First-principles data

tetragonal K2VO(P2O7) [P4bm, No. 100] by r2SCAN+U => n(K 3p) per atom summed over filled states 6.0, potassium 3p band centre (filled states only, valence band top at zero) -12.24 eV, n(V 3d) per atom summed over filled states 3.0, vanadium 3d band centre (filled states only, valence band top at zero) -3.41 eV, n(P 3p) per atom summed over filled states 1.1, phosphorus 3p band centre (filled states only, valence band top at zero) -6.44 eV
monoclinic C16H12N8Zn [C2/c, No. 15] by r2SCAN+rVV10 => Bader volume averaged over Zn sites 9.0 Å^3, Bader volume averaged over C sites 9.9 Å^3, Bader volume averaged over N sites 17.3 Å^3, Bader volume averaged over H sites 6.4 Å^3
RbLaVS4 [P-1] by r2SCAN+rVV10 => VB effective density of states at 300 K 2.3e+20 cm⁻³, separation of the two highest valence bands in the VBM spin channel 0.00 eV, energy offset to the valence-band maximum of the other spin channel 1.59 eV
RbSeO2Cl [P21/m] by r²SCAN => Vzz(Cl) 14.2 ×10²¹ V/m², EFG asymmetry parameter η at the Cl site 0.09, Cl quadrupolar coupling magnitude 28.1 MHz, highest ν_NQR(Cl) 14.1 MHz, Vzz(O) 11.6 ×10²¹ V/m², EFG asymmetry parameter η at the O site 0.81
triclinic HgVO3 [P-1, No. 2] by r2SCAN+rVV10 shifted to the HSE06 gap => n (λ = 589 nm, E at 43° to c) 2.40, refractive index at 589 nm for light polarized at 29° to a 2.51, refractive index at 589 nm for light polarized at 46° to b 2.85
trigonal Sc2MgZr2 [P-3m1, No. 164] by r²SCAN => Mg quadrupolar coupling magnitude 8.28 MHz, highest ν_NQR(Mg) 2.48 MHz, Vzz(Zr) 7.09 ×10²¹ V/m², EFG asymmetry parameter η at the Zr site 0.00, Zr quadrupolar coupling magnitude 30.2 MHz, highest ν_NQR(Zr) 9.05 MHz
monoclinic AlNSeBr3 [P21/c, No. 14] by r2SCAN+rVV10 => average Bader charge of Al 2.40 e, average Bader charge of N -1.36 e, average Bader charge of Se 1.19 e, average Bader charge of Br -0.74 e
tetragonal chromium tetrafluoride [I41md, No. 109] by r2SCAN+U => n(Cr 3d) per atom summed over filled states 3.7, chromium 3d band centre (filled states only, valence band top at zero) -3.34 eV, n(F 2p) per atom summed over filled states 5.5, fluorine 2p band centre (filled states only, valence band top at zero) -3.27 eV